Relaxed structures from a DFT study of interstitial Na at the C core of the Frank partial of vacancy type in SiC (P63mc)

They can include metastable forms and reference structures, such as a clean host or a free molecule. Learned potentials proposed many of the starting structures, and made any amorphous part.

The defect in the dipole's cell (C360NaSi360, net moment 1 μB), relaxed in r2SCAN:
721
Lattice="15.9459 -19.0004 0.0069 16.0182 19.0004 0.1043 0 0 12.3107" pbc="T T T"
C 15.936 -9.074 0.035
Si 14.179 -8.367 0.029
Si 19.47 -8.428 0.049
C 10.743 -3.775 0.034
C 14.198 -6.489 0.055
C 19.48 -6.542 0.071
Si 15.983 -5.928 0.068
Si 21.234 -5.861 0.072
C 16.036 -4.059 0.1
C 21.255 -3.996 0.091
Si 17.8 -3.437 0.105
Si 12.574 -3.331 0.086
C 17.89 -1.565 0.14
C 12.8 -1.512 0.109
Si 16.15 -0.938 0.143
Si 21.363 -0.913 0.145
C 14.31 3.414 0.126
C 19.496 3.421 0.143
Si 10.782 3.806 0.095
Si 21.251 3.989 0.141
Si 16.045 4.058 0.129
C 10.71 5.648 0.082
C 21.278 5.85 0.105
C 16.019 5.933 0.107
Si 12.475 6.397 0.094
Si 17.777 6.571 0.107
C 12.474 8.27 0.081
C 17.77 8.463 0.089
Si 10.663 8.696 0.067
Si 15.995 9.081 0.084
Si 11.105 -0.862 0.195
C 11.179 0.944 0.184
C 16.154 0.928 0.163
Si 14.426 1.55 0.158
Si 19.544 1.55 0.208
C 21.28 0.916 0.295
Si 9.407 1.231 0.332
C 25.259 0.462 1.347
Na 8.452 -0.938 1.416
C 4.477 -0.351 1.428
Si 0.774 0.324 1.45
Si 6.277 0.355 1.429
C 16.778 -16.753 1.488
C 18.618 -14.199 1.53
C 13.233 -14.039 1.51
Si 15.031 -13.489 1.523
Si 20.405 -13.509 1.549
C 15.043 -11.572 1.549
C 9.731 -11.103 1.527
Si 13.287 -10.826 1.544
C 7.944 -8.393 1.514
Si 11.518 -8.158 1.549
C 6.167 -5.669 1.5
Si 7.979 -5.212 1.499
C 8.025 -3.271 1.476
C 2.617 -2.902 1.471
Si 4.444 -2.314 1.463
Si 24.23 -1.102 1.538
Si 27.182 0.532 1.486
C 6.351 2.345 1.509
Si 2.659 2.88 1.49
C 20.402 -11.58 1.571
Si 18.607 -10.992 1.564
C 18.597 -9.094 1.582
C 13.269 -8.937 1.562
C 23.922 -8.735 1.594
Si 16.829 -8.455 1.58
Si 22.115 -8.297 1.593
C 16.845 -6.567 1.605
C 22.116 -6.431 1.608
C 11.524 -6.284 1.568
Si 18.609 -5.934 1.613
Si 13.339 -5.829 1.597
Si 23.864 -5.707 1.598
C 18.65 -4.062 1.639
C 13.398 -3.978 1.64
C 23.844 -3.887 1.596
Si 15.187 -3.417 1.646
Si 20.399 -3.402 1.638
Si 9.968 -3.111 1.614
Si 25.496 -2.975 1.592
C 29.104 -2.933 1.572
C 30.883 -0.307 1.553
C 27.364 2.52 1.57
Si 29.184 3.026 1.587
Si 8.063 3.414 1.562
Si 23.878 3.799 1.578
C 8.017 5.292 1.576
C 23.934 5.645 1.592
C 13.385 5.855 1.638
Si 25.754 6.001 1.609
Si 9.785 6.133 1.612
Si 15.136 6.542 1.642
Si 20.418 6.506 1.642
C 9.797 8.007 1.606
Si 7.979 8.39 1.59
C 15.127 8.428 1.625
C 20.418 8.388 1.625
Si 23.995 8.718 1.617
Si 13.335 8.952 1.618
Si 18.655 9.073 1.625
C 13.319 10.848 1.602
C 18.637 10.97 1.611
Si 11.51 11.304 1.595
Si 22.205 11.413 1.615
Si 16.854 11.631 1.606
C 11.493 13.218 1.587
C 16.833 13.555 1.591
Si 13.212 14.089 1.582
Si 18.629 14.168 1.593
Si 14.962 16.754 1.566
C 15.3 -1.556 1.687
C 20.499 -1.543 1.678
C 10.438 -1.43 1.717
Si 13.566 -0.929 1.708
Si 18.74 -0.937 1.685
C 13.632 0.921 1.709
C 18.705 0.927 1.738
Si 11.924 1.524 1.716
Si 16.968 1.56 1.711
C 11.705 3.344 1.654
C 16.902 3.438 1.675
C 22.094 3.359 1.684
Si 13.434 4.003 1.66
Si 18.646 4.054 1.678
C 18.645 5.931 1.65
Si 22.17 1.514 1.873
Si 9.328 1.249 2.75
Si 24.478 1.275 2.833
C 14.036 -16.693 3.018
Si 15.868 -16.098 3.031
C 8.828 -5.963 3.046
Si 5.288 -4.978 3.035
C 5.29 -3.042 3.019
Si 7.103 -2.581 3.043
C 7.013 -0.494 3.036
C 1.684 -0.33 2.987
C 28.054 -0.27 3.048
Si 3.51 0.304 2.984
C 3.574 2.237 3.027
C 15.912 -14.174 3.058
Si 17.711 -13.555 3.072
Si 12.382 -13.3 3.053
C 17.718 -11.636 3.097
C 12.384 -11.388 3.078
Si 15.943 -10.97 3.093
Si 21.262 -10.876 3.118
Si 10.637 -10.574 3.07
C 15.936 -9.075 3.113
C 21.25 -8.99 3.127
C 10.601 -8.686 3.083
Si 14.179 -8.368 3.107
Si 19.471 -8.43 3.127
Si 24.797 -8.034 3.135
Si 8.844 -7.86 3.055
C 14.198 -6.491 3.133
C 19.481 -6.544 3.148
C 24.799 -6.165 3.135
Si 15.983 -5.929 3.147
Si 10.671 -5.617 3.126
Si 26.518 -5.266 3.133
Si 22.992 -3.314 3.134
C 26.491 -3.337 3.128
Si 28.152 -2.333 3.105
C 23.16 -1.418 3.108
Si 29.95 0.355 3.087
Si 5.389 2.931 3.059
C 9.023 3.015 3.107
C 24.698 3.093 3.096
Si 26.543 3.324 3.118
C 5.38 4.885 3.085
C 26.602 5.245 3.143
Si 7.116 5.768 3.127
Si 23.076 6.327 3.143
C 7.125 7.671 3.131
Si 10.662 8.692 3.149
C 10.663 10.571 3.135
C 15.971 10.98 3.146
Si 14.172 11.554 3.14
Si 19.529 11.573 3.15
C 14.14 13.494 3.125
C 19.508 13.489 3.136
Si 15.918 14.184 3.126
C 15.888 16.113 3.11
Si 17.705 16.743 3.11
Si 21.235 -5.862 3.15
C 16.035 -4.059 3.18
C 21.255 -3.997 3.169
C 10.728 -3.787 3.2
Si 17.798 -3.436 3.184
Si 12.553 -3.327 3.194
C 17.886 -1.564 3.22
Si 16.145 -0.937 3.229
Si 21.364 -0.913 3.223
C 11.054 0.933 3.223
C 14.302 3.412 3.21
C 19.497 3.421 3.222
Si 10.763 3.807 3.176
Si 21.252 3.989 3.219
Si 16.039 4.057 3.21
C 10.706 5.649 3.158
C 21.278 5.849 3.183
C 16.015 5.931 3.186
Si 12.471 6.395 3.171
Si 17.774 6.569 3.185
C 23.077 8.2 3.154
C 12.473 8.268 3.158
C 17.769 8.461 3.167
Si 21.321 8.951 3.161
Si 15.993 9.078 3.163
C 21.3 10.842 3.152
C 12.729 -1.502 3.292
Si 10.987 -0.867 3.283
C 16.139 0.93 3.255
Si 14.403 1.548 3.255
Si 19.545 1.551 3.288
C 21.281 0.916 3.373
C 8.246 0.101 3.643
C 25.26 0.461 4.425
C 4.343 -0.381 4.537
Si 6.117 0.227 4.511
Si 0.761 0.321 4.536
C 16.771 -16.755 4.568
C 18.614 -14.199 4.609
C 13.232 -14.04 4.588
Si 15.031 -13.49 4.601
Si 20.402 -13.509 4.631
C 15.043 -11.573 4.627
C 9.731 -11.104 4.605
Si 18.606 -10.993 4.642
Si 13.288 -10.828 4.622
C 13.27 -8.939 4.64
C 7.942 -8.395 4.593
Si 11.519 -8.165 4.632
C 6.15 -5.694 4.578
Si 7.961 -5.255 4.575
C 7.975 -3.352 4.558
C 2.586 -2.922 4.552
Si 4.397 -2.337 4.556
Si 24.232 -1.102 4.615
C 30.875 -0.309 4.634
Si 27.183 0.531 4.563
C 6.302 2.28 4.591
C 27.364 2.519 4.648
Si 2.651 2.879 4.574
Si 14.957 16.751 4.646
C 20.4 -11.582 4.65
C 18.598 -9.095 4.66
C 23.924 -8.74 4.672
Si 16.83 -8.456 4.658
Si 22.117 -8.301 4.671
C 16.846 -6.568 4.682
C 22.118 -6.434 4.685
C 11.53 -6.294 4.66
Si 18.611 -5.935 4.69
Si 13.344 -5.837 4.677
Si 23.864 -5.708 4.675
C 18.651 -4.063 4.716
C 13.407 -3.99 4.721
C 23.845 -3.888 4.673
Si 15.188 -3.417 4.727
Si 20.4 -3.403 4.716
Si 9.82 -3.06 4.699
Si 25.497 -2.976 4.669
C 29.101 -2.935 4.65
Si 29.184 3.025 4.665
Si 8.046 3.287 4.656
C 11.672 3.328 4.732
Si 23.879 3.799 4.655
Si 13.411 3.989 4.74
C 8.025 5.216 4.668
C 23.934 5.645 4.67
C 13.373 5.844 4.716
C 18.644 5.931 4.728
Si 25.755 6 4.686
Si 9.777 6.106 4.695
Si 15.128 6.536 4.721
Si 20.418 6.506 4.719
C 9.796 7.99 4.688
Si 7.981 8.383 4.671
C 15.124 8.423 4.704
C 20.418 8.388 4.703
Si 23.994 8.717 4.696
Si 13.331 8.946 4.697
Si 18.654 9.07 4.704
C 13.318 10.844 4.681
C 18.635 10.966 4.69
Si 11.509 11.302 4.674
Si 22.196 11.401 4.694
Si 16.851 11.626 4.685
C 11.492 13.216 4.665
C 16.824 13.546 4.67
Si 13.21 14.087 4.661
Si 18.616 14.155 4.672
C 15.3 -1.552 4.773
C 20.499 -1.543 4.755
Si 13.571 -0.915 4.797
Si 18.74 -0.936 4.762
C 13.541 0.932 4.79
C 18.704 0.929 4.817
Si 11.78 1.507 4.79
Si 16.967 1.562 4.79
C 16.902 3.44 4.753
C 22.095 3.359 4.762
Si 18.646 4.055 4.756
C 9.934 -1.233 4.878
Si 22.173 1.515 4.949
C 8.593 -0.25 5.073
C 7.168 -0.65 5.816
Si 24.479 1.275 5.91
C 14.035 -16.694 6.097
Si 15.865 -16.098 6.112
C 15.911 -14.174 6.137
Si 12.382 -13.3 6.131
Si 10.637 -10.577 6.149
Si 8.847 -7.862 6.134
C 8.832 -5.965 6.123
Si 5.288 -4.978 6.111
C 5.297 -3.05 6.091
Si 7.122 -2.566 6.054
C 1.665 -0.332 6.082
C 28.053 -0.271 6.127
Si 3.486 0.298 6.079
C 3.563 2.234 6.111
Si 5.385 2.922 6.13
Si 17.709 -13.555 6.151
C 17.717 -11.636 6.175
C 12.384 -11.389 6.156
Si 15.942 -10.97 6.171
Si 21.264 -10.881 6.195
C 15.937 -9.076 6.19
C 21.253 -8.993 6.205
C 10.599 -8.69 6.162
Si 14.181 -8.37 6.185
Si 19.474 -8.433 6.204
Si 24.798 -8.035 6.212
C 14.202 -6.493 6.211
C 19.483 -6.546 6.225
C 24.799 -6.166 6.213
Si 15.986 -5.93 6.225
Si 21.236 -5.863 6.227
Si 10.665 -5.588 6.191
Si 26.518 -5.266 6.211
C 21.257 -3.998 6.245
C 10.709 -3.727 6.243
Si 22.993 -3.314 6.211
C 26.49 -3.338 6.206
Si 28.151 -2.334 6.184
C 23.162 -1.418 6.185
Si 29.947 0.354 6.169
C 8.974 2.852 6.222
C 24.698 3.092 6.174
Si 26.543 3.323 6.196
C 5.375 4.879 6.163
C 26.602 5.244 6.221
C 10.686 5.606 6.24
Si 7.118 5.747 6.199
Si 23.076 6.327 6.221
Si 12.458 6.376 6.25
C 7.127 7.657 6.205
C 23.077 8.2 6.233
C 12.468 8.256 6.237
C 17.768 8.46 6.246
Si 10.66 8.686 6.226
Si 21.321 8.949 6.241
Si 15.991 9.075 6.241
C 10.663 10.567 6.213
C 21.298 10.838 6.234
C 15.97 10.978 6.226
Si 14.171 11.552 6.218
Si 19.528 11.572 6.228
C 14.139 13.492 6.204
C 19.507 13.486 6.214
Si 15.916 14.182 6.206
C 15.882 16.11 6.191
Si 17.696 16.741 6.194
C 16.039 -4.061 6.257
Si 17.801 -3.436 6.261
Si 12.552 -3.342 6.258
C 17.887 -1.563 6.298
C 12.69 -1.514 6.327
Si 16.147 -0.934 6.304
Si 21.367 -0.912 6.298
C 16.122 0.933 6.321
Si 14.378 1.552 6.317
C 14.296 3.413 6.283
C 19.499 3.422 6.298
Si 10.728 3.744 6.261
Si 21.253 3.989 6.296
Si 16.036 4.057 6.285
C 21.279 5.85 6.26
C 16.013 5.93 6.263
Si 17.773 6.569 6.263
Si 10.974 -0.886 6.374
C 10.992 0.906 6.364
C 21.285 0.917 6.449
Si 9.164 0.997 6.435
Si 19.55 1.552 6.362
Si 6.334 0.202 7.448
C 25.259 0.462 7.503
C 16.77 -16.754 7.649
Si 7.967 -5.239 7.646
C 7.989 -3.335 7.607
C 2.606 -2.91 7.628
Si 4.431 -2.322 7.616
C 4.466 -0.368 7.558
Si 0.758 0.322 7.62
Si 27.182 0.531 7.643
C 6.34 2.28 7.648
C 18.612 -14.198 7.688
C 13.232 -14.04 7.666
Si 15.03 -13.489 7.679
Si 20.401 -13.51 7.706
C 15.042 -11.572 7.705
C 20.399 -11.583 7.727
C 9.73 -11.106 7.683
Si 18.606 -10.993 7.719
Si 13.286 -10.826 7.699
C 18.599 -9.095 7.737
C 13.267 -8.936 7.717
C 23.925 -8.741 7.748
Si 16.831 -8.457 7.735
C 7.943 -8.394 7.671
Si 22.118 -8.301 7.748
Si 11.516 -8.155 7.705
C 11.524 -6.275 7.727
C 6.158 -5.686 7.653
Si 25.497 -2.975 7.747
C 29.1 -2.934 7.729
Si 24.231 -1.102 7.693
C 30.873 -0.308 7.717
C 27.363 2.519 7.727
Si 2.652 2.881 7.652
Si 29.184 3.025 7.744
Si 23.879 3.799 7.733
C 8.03 5.216 7.747
C 23.934 5.644 7.748
Si 7.982 8.382 7.743
C 11.492 13.216 7.743
C 16.83 13.551 7.748
Si 13.21 14.088 7.739
Si 18.625 14.164 7.748
Si 14.956 16.753 7.727
C 16.849 -6.57 7.758
C 22.118 -6.434 7.763
Si 18.613 -5.936 7.766
Si 13.344 -5.836 7.751
Si 23.864 -5.707 7.753
C 18.655 -4.064 7.791
C 13.404 -3.987 7.791
C 23.844 -3.888 7.751
Si 15.189 -3.419 7.798
Si 20.402 -3.403 7.792
Si 9.816 -3.018 7.778
C 15.285 -1.552 7.836
C 20.505 -1.543 7.83
Si 18.749 -0.936 7.834
Si 8.036 3.3 7.75
C 11.677 3.319 7.808
C 16.904 3.441 7.825
C 22.095 3.359 7.84
Si 13.412 3.99 7.814
Si 18.648 4.056 7.831
C 13.372 5.843 7.793
C 18.645 5.931 7.805
Si 25.754 5.999 7.764
Si 9.777 6.101 7.772
Si 15.128 6.536 7.797
Si 20.418 6.506 7.797
C 9.797 7.986 7.764
C 15.123 8.423 7.782
C 20.418 8.388 7.783
Si 23.995 8.717 7.774
Si 13.33 8.943 7.774
Si 18.655 9.072 7.782
C 13.318 10.843 7.758
C 18.637 10.97 7.771
Si 11.509 11.302 7.75
Si 22.199 11.405 7.771
Si 16.853 11.629 7.762
Si 13.553 -0.916 7.855
C 13.555 0.929 7.861
C 18.707 0.929 7.886
Si 11.804 1.499 7.887
Si 16.97 1.565 7.854
C 9.95 -1.184 7.955
Si 22.173 1.514 8.028
C 8.764 -0.075 8.191
C 7.289 -0.564 8.826
Si 24.478 1.275 8.988
Si 7.178 -2.517 9.096
C 1.707 -0.326 9.144
Si 3.557 0.304 9.122
C 14.035 -16.692 9.176
Si 15.866 -16.097 9.189
C 15.911 -14.173 9.215
Si 17.709 -13.554 9.228
Si 12.381 -13.3 9.209
C 12.384 -11.388 9.234
Si 15.942 -10.97 9.248
Si 10.637 -10.576 9.224
C 10.599 -8.689 9.235
Si 8.849 -7.857 9.21
C 8.836 -5.959 9.196
Si 5.308 -4.955 9.185
C 5.339 -3.009 9.16
C 28.053 -0.27 9.207
Si 29.948 0.355 9.248
C 3.583 2.238 9.181
Si 5.404 2.915 9.194
C 5.381 4.879 9.233
C 17.716 -11.636 9.253
Si 21.262 -10.876 9.27
C 15.938 -9.076 9.267
C 21.251 -8.99 9.282
Si 14.181 -8.37 9.261
Si 19.472 -8.431 9.282
Si 24.798 -8.034 9.288
C 14.203 -6.494 9.284
C 19.482 -6.544 9.303
C 24.799 -6.164 9.291
Si 15.987 -5.931 9.299
Si 21.236 -5.862 9.305
Si 10.667 -5.576 9.264
Si 26.518 -5.265 9.288
C 16.043 -4.062 9.327
C 21.256 -3.997 9.323
C 10.712 -3.707 9.311
Si 17.804 -3.437 9.334
Si 12.558 -3.336 9.333
Si 22.993 -3.314 9.289
C 26.491 -3.337 9.284
Si 28.151 -2.333 9.263
C 23.161 -1.418 9.263
C 8.997 2.878 9.312
C 24.698 3.093 9.252
Si 26.543 3.324 9.275
Si 10.746 3.756 9.341
C 26.601 5.244 9.299
C 10.693 5.614 9.318
Si 7.114 5.765 9.268
C 21.279 5.85 9.338
C 16.017 5.933 9.339
Si 23.076 6.327 9.299
Si 12.463 6.381 9.328
Si 17.775 6.571 9.34
C 7.124 7.668 9.275
C 23.077 8.201 9.311
C 12.469 8.259 9.315
C 17.77 8.462 9.324
Si 10.661 8.689 9.301
Si 21.322 8.952 9.318
Si 15.993 9.078 9.318
C 10.663 10.569 9.289
C 21.302 10.842 9.312
C 15.972 10.981 9.303
Si 14.173 11.554 9.294
Si 19.535 11.582 9.305
C 14.142 13.495 9.28
C 19.522 13.503 9.29
Si 15.921 14.187 9.282
C 15.892 16.116 9.267
Si 17.713 16.749 9.266
C 17.897 -1.565 9.364
C 12.703 -1.509 9.398
Si 16.161 -0.934 9.364
Si 21.366 -0.913 9.377
C 16.145 0.932 9.385
Si 14.412 1.556 9.379
Si 19.547 1.551 9.438
C 14.307 3.416 9.352
C 19.498 3.422 9.375
Si 21.252 3.989 9.373
Si 16.043 4.059 9.358
Si 10.988 -0.867 9.46
C 11.057 0.925 9.475
C 21.282 0.916 9.526
Si 9.241 1.042 9.607
Si 6.365 0.256 10.512
C 4.498 -0.353 10.631
C 25.258 0.462 10.581
C 16.78 -16.752 10.723
C 13.232 -14.039 10.744
C 7.945 -8.389 10.748
C 6.164 -5.677 10.73
Si 7.975 -5.235 10.719
C 8.005 -3.329 10.669
C 2.62 -2.901 10.702
Si 4.448 -2.305 10.683
Si 0.783 0.325 10.687
Si 27.181 0.532 10.72
C 6.361 2.308 10.728
Si 2.662 2.88 10.724
C 18.617 -14.198 10.763
Si 15.03 -13.488 10.757
Si 20.404 -13.509 10.778
C 15.043 -11.572 10.782
C 20.4 -11.58 10.802
C 9.731 -11.103 10.76
Si 18.606 -10.992 10.796
Si 13.287 -10.826 10.777
C 18.598 -9.093 10.815
C 13.27 -8.938 10.793
C 23.923 -8.735 10.825
Si 16.829 -8.455 10.813
Si 22.116 -8.298 10.825
Si 11.519 -8.162 10.776
C 16.846 -6.567 10.837
C 22.117 -6.431 10.841
C 11.531 -6.29 10.788
Si 18.61 -5.934 10.845
Si 13.347 -5.837 10.823
Si 23.864 -5.707 10.831
C 23.844 -3.887 10.829
Si 25.496 -2.975 10.825
C 29.104 -2.932 10.806
Si 24.23 -1.102 10.771
C 30.887 -0.306 10.79
C 27.363 2.52 10.804
Si 29.183 3.027 10.821
Si 8.054 3.362 10.814
Si 23.878 3.799 10.811
C 8.022 5.26 10.815
C 23.934 5.645 10.826
Si 25.754 6.001 10.842
Si 9.781 6.12 10.846
C 9.797 7.999 10.839
Si 7.98 8.391 10.818
C 13.319 10.847 10.835
C 18.64 10.974 10.846
Si 11.51 11.304 10.827
Si 22.202 11.412 10.848
Si 16.856 11.633 10.839
C 11.493 13.218 10.82
C 16.837 13.556 10.824
Si 13.213 14.09 10.816
Si 18.633 14.172 10.824
Si 14.964 16.756 10.802
C 18.651 -4.062 10.87
C 13.416 -3.991 10.857
Si 15.198 -3.419 10.869
Si 20.4 -3.403 10.87
Si 9.832 -3.01 10.865
C 15.329 -1.557 10.894
C 20.501 -1.543 10.909
Si 13.614 -0.912 10.904
Si 18.742 -0.938 10.914
C 13.627 0.933 10.922
Si 11.903 1.529 10.95
Si 16.972 1.561 10.933
C 11.71 3.343 10.88
C 16.904 3.439 10.903
C 22.094 3.359 10.917
Si 13.436 4.002 10.889
Si 18.648 4.055 10.909
C 13.385 5.853 10.871
C 18.646 5.931 10.882
Si 15.136 6.542 10.874
Si 20.418 6.507 10.875
C 15.127 8.427 10.859
C 20.419 8.39 10.86
Si 23.995 8.721 10.851
Si 13.333 8.949 10.85
Si 18.656 9.075 10.859
C 9.974 -1.167 11.048
C 18.708 0.927 10.964
Si 22.17 1.514 11.106
C 8.796 -0.044 11.359
C 7.294 -0.549 11.884
Si 7.153 -2.55 12.14
Si 24.477 1.276 12.066
C 5.329 -3.009 12.236
C 1.718 -0.323 12.221
Si 3.568 0.31 12.197
C 14.037 -16.692 12.251
Si 15.869 -16.097 12.264
C 15.913 -14.173 12.292
Si 17.712 -13.554 12.304
Si 12.381 -13.299 12.287
C 17.718 -11.636 12.33
C 12.384 -11.387 12.311
Si 15.942 -10.969 12.326
Si 21.259 -10.87 12.347
Si 10.637 -10.573 12.302
C 10.601 -8.683 12.312
Si 8.846 -7.852 12.29
C 8.833 -5.95 12.278
Si 10.678 -5.608 12.321
Si 5.306 -4.958 12.263
Si 28.153 -2.332 12.339
C 23.159 -1.418 12.341
C 28.055 -0.269 12.282
Si 29.953 0.356 12.321
C 3.591 2.242 12.258
Si 5.406 2.931 12.267
C 9.04 3.002 12.346
C 24.698 3.093 12.329
C 5.383 4.888 12.309
Si 7.109 5.79 12.342
C 15.897 16.118 12.344
Si 17.72 16.751 12.341
C 21.248 -8.985 12.36
Si 24.797 -8.033 12.367
C 24.798 -6.163 12.369
Si 26.518 -5.265 12.366
Si 22.992 -3.314 12.367
C 26.491 -3.336 12.361
Si 26.542 3.324 12.352
C 26.601 5.245 12.377
Si 23.076 6.328 12.376
C 7.121 7.685 12.352
C 23.077 8.202 12.387
Si 21.322 8.954 12.396
C 10.663 10.574 12.366
C 21.303 10.847 12.389
C 15.973 10.983 12.379
Si 14.173 11.556 12.372
Si 19.535 11.582 12.383
C 14.143 13.497 12.357
C 19.522 13.503 12.369
Si 15.923 14.188 12.359
